First-principles data

| Crystal | Space group | System | Theory | Result |
|---|---|---|---|---|
| rutile (TiO2) | - | iron substitutional on titanium, charge -2, spin 2, about D2h symmetry | DD-PBE0 on HSE06 geometries | sum of Fe atomic spin populations 3.66 electrons; sum of O atomic spin populations 0.26 electrons; sum of Ti atomic spin populations 0.08 electrons |
| wurtzite GaN | P63mc | defect pair of an iron substitutional on gallium and a gallium vacancy, charge state -3, total spin 5/2, approximate point group C1 | PBEsol on HSE06 geometries | sum of Fe atomic spin populations 3.76 electrons; sum of Ga atomic spin populations 0.18 electrons; sum of N atomic spin populations 1.05 electrons |